First-principles data

HSE06 gives the (V_{O} + Nb_{Hf}) complex in m-HfO2 (charge -1, spin 1, on the O site with 4 Hf at a mean 2.20 Å, about C1 symmetry, nucleus: Hf with 6 O at 2.07 to 2.20 Å, 3.27 Å from the atom with the most spin) (remark: hardly checked against measurements for such a metal; the isotropic part lacks core polarization) a ¹⁷⁷Hf HFC principal value Aii (lowest in magnitude) of -8.03 MHz, a principal component of A(¹⁷⁷Hf) with the second-largest magnitude of -10.4 MHz and a ¹⁷⁷Hf principal hyperfine coupling constant (largest in magnitude) of -12.6 MHz.